DFT results

When CrCoRuSi [F-43m] is calculated with r2SCAN meta-GGA, the density of states at the Fermi level is 0.49 per eV per atom.

We ran r2SCAN meta-GGA on Ca2Rh3Bi [R-3m] and found that its density of states at the Fermi level is 0.51 per eV per atom.

We ran r2SCAN+rVV10 on Ba2GaBiAs [P21/m, #11] and found that its density of states at the Fermi level is 0.43 per eV per atom.

We ran r2SCAN meta-GGA on Y3Fe8Co [R-3m, #166] and found that its density of states at the Fermi level is 0.46 per eV per atom.